{"compound": "CH₂C(CH₂)CH₂O* + O* -> CH₂C(CH)CH₂O* + OH* on Ru (10-15)", "method": "r2SCAN+rVV10//rev-vdW-DF2", "remark": "the same calculation in rev-vdW-DF2 missed its lab check", "activation barrier with respect to the separately adsorbed reactants [eV]": 1.69}
{"compound": "Al(CH₃)₃I* + MoI₃* → Al(CH₃)₂I* + Mo(CH₃)I₃* on Mo(110)", "method": "rev-vdW-DF2", "remark": "this method missed its lab check; an adsorbate has partly split; a pose with a barely broken bond is lower; a bond is so stretched that an adsorbate may be little more than its pieces; close to its periodic image, so may depend on the cell's size; the barrier may be far too high, as the path may not begin at the reactant's lowest pose; only an estimate, as no saddle converged; a reactant or product has no intact minimum", "activation barrier with respect to the separately adsorbed reactants [eV]": 0.55}